Ti₂AlN [#194], MAX-phase structure, in shear on (10-10) along [-12-10], other stresses relaxed | r²SCAN | strain energy (at 1.4% shear strain) 1.1 meV/atom | strain energy (at 3.5% shear strain) 6.6 meV/atom | strain energy (at 7% shear strain) 26.0 meV/atom | strain energy (at 10.5% shear strain) 57.1 meV/atom | strain energy (at 14% shear strain) 98.4 meV/atom | strain energy (at 17.5% shear strain) 148.8 meV/atom
Ru [P63/mmc], ordered alloy with Cu on 1 of 16 Ru sites, neutral Ru15Cu cell of symmetry P-6m2, in tension along [0001], other stresses relaxed | r²SCAN (remark: run without spin, though a magnetic state lies lower at the highest stress) | strain energy (at 12.5% tensile strain) 233.3 meV/atom | strain energy (at 15% tensile strain) 298.6 meV/atom | strain energy (at 17.5% tensile strain) 362.3 meV/atom
La2O3 [P-3m1], A-type structure, in tension along [2-1-10], other stresses relaxed | r²SCAN (remark: past the first instability in r2SCAN) | strain energy (at 22.5% tensile strain) 181.7 meV/atom | strain energy (at 25% tensile strain) 217.3 meV/atom | strain energy (at 27.5% tensile strain) 252.6 meV/atom
Mo [#229], ordered alloy with Os substituting for 1 of 16 Mo atoms, neutral Mo15Os cell of symmetry Pm-3m, in tension along [100], other stresses relaxed | r²SCAN | strain energy (at 1% tensile strain) 1.8 meV/atom | strain energy (at 2.5% tensile strain) 11.0 meV/atom | strain energy (at 5% tensile strain) 42.4 meV/atom | strain energy (at 7.5% tensile strain) 89.8 meV/atom | strain energy (at 10% tensile strain) 148.0 meV/atom | strain energy (at 11.2% tensile strain) 179.7 meV/atom
FeAl [#221], in tension along [110], other stresses relaxed | r²SCAN (remark: a lower, probably false magnetic state was set aside; run without spin, though a magnetic state lies lower at the highest stress; past the first instability in r2SCAN) | strain energy (at 22.5% tensile strain) 392.4 meV/atom | strain energy (at 25% tensile strain) 461.5 meV/atom | strain energy (at 27.5% tensile strain) 531.3 meV/atom | strain energy (at 30% tensile strain) 600.9 meV/atom | strain energy (at 32.5% tensile strain) 669.3 meV/atom
ZnTe [#216], in shear on (111) along [11-2], other stresses relaxed | r²SCAN | strain energy (at 21% shear strain) 61.4 meV/atom | strain energy (at 24.5% shear strain) 80.0 meV/atom | strain energy (at 28% shear strain) 99.8 meV/atom | strain energy (at 31.5% shear strain) 120.8 meV/atom | strain energy (at 35% shear strain) 142.6 meV/atom | strain energy (at 38.5% shear strain) 165.3 meV/atom
Cu [#225], in tension along [211], other stresses relaxed | r²SCAN (remark: past the first instability in r2SCAN) | strain energy (at 10% tensile strain) 46.6 meV/atom | strain energy (at 12.5% tensile strain) 67.9 meV/atom | strain energy (at 15% tensile strain) 90.9 meV/atom | strain energy (at 17.5% tensile strain) 114.7 meV/atom | strain energy (at 20% tensile strain) 138.5 meV/atom | strain energy (at 22.5% tensile strain) 161.9 meV/atom
W [#229], ordered alloy with V substituting for 1 of 16 W atoms, neutral W15V cell of symmetry Pm-3m, in tension along [100], other stresses relaxed | r²SCAN | strain energy (at 15% tensile strain) 309.3 meV/atom | strain energy (at 17.5% tensile strain) 382.8 meV/atom | strain energy (at 18.8% tensile strain) 419.0 meV/atom | strain energy (at 20% tensile strain) 454.2 meV/atom